Crystal & Space group & System & Method & Remark & Result \\
\hline
orthorhombic ordered Rb$_{0.5}$Li$_{0.5}$Br & Immm & +1.5% uniaxial strain along [100] & HSE06+BSE & - & refractive index n at 589 nm with electron-hole interaction 1.815 \\
orthorhombic K$_{4}$IBrCl$_{2}$F$_{4}$ & Amm2 & -3% biaxial strain in the (001) plane & PBEsol & - & frequency of the lowest Γ-point optical mode (negative values denote imaginary frequencies) 47.45 1/cm; average high-frequency dielectric constant 2.675; long-wavelength index of refraction (isotropic average) 1.636 \\
Ag4SiGeS6 & Cm & - & r²SCAN & - & cell volume per atom 21.7 Å³/atom \\
orthorhombic TiHf$_{3}$C$_{2}$N$_{2}$ & Pmm2 & - & PBEsol & - & θ$_{D}$ from elastic constants 599.5 K \\
cubic RhLiAgNaH$_{6}$ & F-43m & - & PET-OMAD-S (machine-learned potential) & doubtful: the cell and its end members may not have kept one structure & excess enthalpy over a mechanical mixture of Fm-3m Na$_{2}$LiRhH$_{6}$ and Fm-3m Ag$_{2}$LiRhH$_{6}$ -7.513 meV per atom \\
hexagonal NaRb$_{2}$P & P6$_{3}$/mmc & -0.75% biaxial strain in the (0001) plane & PBEsol & - & strain energy 0.468 meV per atom; mean in-plane normal stress in the tension-positive convention -0.263 GPa \\
tetragonal Pd$_{2}$CaPSb & I4mm & - & PBEsol & - & D(E) averaged from about 0.2 eV below to about 0.2 eV above E$_{F}$ 0.368 states/eV per atom; Hill-averaged shear modulus G$_{H}$ 29.63 GPa; Young's modulus (Voigt–Reuss–Hill average) 80.82 GPa; second-order elastic constant C$_{11}$ 143.3 GPa; second-order elastic constant C$_{12}$ 57.66 GPa; second-order elastic constant C$_{13}$ 87.30 GPa \\
YInSe2 & R3m & - & PBEsol & without LO-TO splitting & highest phonon wavenumber at q = 0 (without LO–TO splitting) 197 1/cm \\
rhombohedral Sc$_{4}$S & R-3m & at 2 GPa & r²SCAN & - & volumetric change -2.915 % \\
tetragonal Pt$_{2}$Si (diplatinum silicide) & I4/mmm & +3.6% shear strain between [110] and [001] & MACE-MPA-0 (machine-learned potential) & doubtful & strain energy 3.270 meV per atom; shear stress 1.857 GPa \\
trigonal Zn$_{4}$S$_{2}$SeTe & P3m1 & - & PBEsol & - & second-order elastic constant C$_{33}$ 125.7 GPa; second-order elastic constant C$_{44}$ 23.92 GPa; isotropic Poisson ratio (VRH) 0.305; longitudinal sound velocity v$_{l}$ (polycrystalline) 4.556 km/s; v$_{t}$ (polycrystal) 2.413 km/s; θ$_{D}$ from elastic constants 286.4 K \\
tetragonal SnIn$_{2}$ZnN$_{4}$ & I-4 & on the lattice of ZnGa2SnN4 & HSE06 & - & computed direct gap E$_{g}$,dir 1.331 eV \\